Calculated properties

| formula | system | method | remark | ΔE_seg (bulk Ir substitutional reference, negative = exothermic segregation) [eV] |
|---|---|---|---|---|
| magnesium at the Σ7 (321)[-111] symmetric tilt grain boundary in fcc iridium | Ir substitutional site, 2.5 Å off the boundary plane, 1 solute/0.83 nm² | DFT (r2SCAN) | this method missed its lab check | 0.10 |